Computed values

Compound  Symmetry  System  Method  Remark  E_form [eV]
Zr3S2Se4  -  neutral sulfur-on-selenium antisite defect (site 2 of 2) in a sheet, relative to the pure elements, supercell of 27 atoms  HSE  doubtful: it includes the strain energy of another functional's geometry  -0.25
Rh-Cu compound RhCu5  No. 155  neutral rhodium vacancy, 24-atom cell, Cu-rich growth conditions  SCAN+rVV10  doubtful: it includes the strain energy of another functional's geometry  1.40